Compound & Symmetry & Case & Functional & Result \\
\hline
trigonal GaBAs$_{2}$ & P3m1, no. 156 & (11$\bar{2}$0) surface plane, film thickness 7.3 Å & r2SCAN & surface energy per unit area 0.5 J/m^2 \\
hexagonal hafnium nickel phosphide HfNiP & P$\bar{6}$m2, no. 187 & Fe substituting for Ni (Fe$_{Ni}$), 1 out of 12 & r2SCAN & lattice constant a 3.730 Å; unit-cell parameter c 3.573 Å; average of the 3 shortest interatomic distances from the doping site 2.176 Å; volume change per atom 0.087 % \\